Computed values

[r2SCAN+rVV10] MoBi2O5 (space group P1): volume = 15 A^3/atom